Calculations on interstitial S (Sᵢ) diffusion in niobium trialuminide (I4/mmm) (approximately isotropic, value for the fastest direction, S₂ gas at 1 bar, hypothetical dilute solid solution with no compound phases) with PBEsol + harmonic transition-state theory on rescaled r2SCAN geometries and vibrations (remark: not checked against measurements; reaching this path from the most stable site may cost more) yield a log10 of the permeability in atoms/(m s) (100 °C) of -33.8, a log10 of the permeability in atoms/(m s) (400 °C) of -10.9 and a log10 of the permeability in atoms/(m s) (800 °C) of 0.0.